Calculated properties

Task: estimate the rev-vdW-DF2 result for the reaction Ir(MeCp)(chd)* + O* → Ir(cyclo[C(CH2)CHCHCHCH])(chd)* + OH* on Ir(100) (chd: 1,3-cyclohexadiene).
Answer: C-H distance in the transition state (breaking bond) 1.37 Å, H-O distance in the transition state (forming bond) 1.29 Å, magnitude of the transition state's imaginary frequency (rigid slab) 1582 cm-1, net Bader charge on the adsorbate in the transition state -0.50 e and zero-point correction to the forward barrier -0.15 eV